compound & symmetry & system & theory & remark & result & experiment \\
\hline
Hg$_{4}$SeS$_{3}$ & Pm, monoclinic & - & HSE06+D3(BJ) & doubtful: it includes the strain energy of another functional's geometry & ΔE$_{mix}$ vs. Pnma HgS and Pnma HgSe 3.808 meV atom⁻¹ & - \\
HfZr2Ru3Ge2Si & Amm2 & - & DFT (r2SCAN) & - & average distance d$_{avg}$ from Zr to the 11 nearest atoms 2.899 angstrom & - \\
As$_{9}$Se$_{2}$S$_{4}$ & P$\bar{1}$, triclinic & - & MACE-MPA-0 (machine-learned potential) & doubtful: it includes the strain energy of another functional's geometry & ΔE$_{mix}$ vs. R$\bar{3}$m As$_{3}$Se$_{2}$ and R$\bar{3}$m As$_{3}$S$_{2}$ -3.862 meV atom⁻¹ & - \\
chalcopyrite CuGaS2 & I-42d & I substituting for S, 1 in 16 & hybrid DFT (HSE06) & - & calculated largest E$_{g}$ near the Fermi energy 1.619 eV; calculated occupied-unoccupied gap 0.000 eV & undoped CuGaS2 (chalcopyrite, I-42d): band gap 2.38 eV (298 K) \\
NiFe$_{2}$Se$_{4}$ & C2/m, monoclinic & (0 0 1)-oriented surface, 10.4 Å thick film & DFT-PBEsol & - & magnetization M 0.5 μB per atom & - \\
AuCoF6 & - & Ni substituting for Co in a sheet, 1 in 4 & hybrid DFT (HSE06) & - & conduction band minimum below the vacuum level 7.0 eV & - \\
TaCuAl$_{6}$ & P4/mmm, tetragonal & substitutional Mn on the Cu site, substituted fraction x = 1/4 & optB88-vdW & doubtful: it includes the strain energy of another functional's geometry & ΔE$_{sub}$ -1.3 eV & - \\
AgPbAsS3 & P21/c & (001) surface, 3.6 Å film & DFT (r2SCAN) & - & conduction band minimum below the vacuum level 3.5 eV & - \\
Nb3S4 & P63/m & Br substituting for S (6-fold site), 1 in 16 & DFT-PBEsol & - & density of states within about 0.4 eV of the Fermi energy 0.390 states/eV per atom & - \\
TaMoSe3Te & Cm & - & rVV10 & - & enthalpy of formation -0.6 eV per atom & - \\
SnGe$_{3}$ & I$\bar{4}$2d, tetragonal & (1 1 0)-oriented surface, H-terminated 10.4 Å slab & DFT (LDA) & - & conduction band minimum below the vacuum level 4.0 eV & - \\
In4Bi & C2/m & (001) surface, 16.5 Å film & DFT (LDA) & - & work function 4.0 eV & - \\